ordered FeS0.5Se0.5 in No. 129, +3% biaxial strain in the (001) plane / rev-vdW-DF2 (remark: doubtful) / cell length a: 3.708 Å / lattice constant c: 10.11 Å / calculated density: 5.320 g/cm^3 / mean nearest-neighbour (NN) spacing: 2.245 Å / shortest S–neighbor distance in the first coordination shell: 2.187 Å / longest S–X distance (X = first-shell neighbor): 2.187 Å
Br3 Cl3 Cs3 K1 Rb2 in No. 35, +2.4% biaxial strain in the (010) plane / DFT-PBE (remark: doubtful) / directional harmonic mean hole mass ⟨1/m_h*⟩⁻¹: 1.710 m_0
TaMo in R-3m, +1.5% biaxial strain in the (0001) plane / LAK / DOS within ~0.2 eV of E_F: 0.805 states/eV per atom
Bi1 Te4 V1 in No. 10, -1.2% biaxial strain in the (001) plane / DFT-PBE / DOS within ~0.2 eV of E_F: 0.553 states/eV per atom / spin polarisation near the Fermi level: 36.89 % / largest single-site spin moment (m_max): 1.122 μB